Formula & System & Theory & Interatomic Re-O distance in the activated complex (bond made by the reaction) [angstrom] & Re-O distance at the transition state, a bond that the reaction breaks, shorter of two [angstrom] & Re-O distance at the transition state, a bond that the reaction breaks, longer of two [angstrom] & Lower bound for the TS imaginary mode (magnitude) [1/cm] \\
\hline
Re(0001) whose terrace holds 8.6 O atoms per nm² & etch step *ReO2 + *O → ReO3(g) (the Re is an adatom, and takes O from the terrace), simulation cell with a 1.05 nm² cross-section parallel to the surface & r2SCAN+rVV10 & 2.40 & 2.06 & 2.13 & 122 \\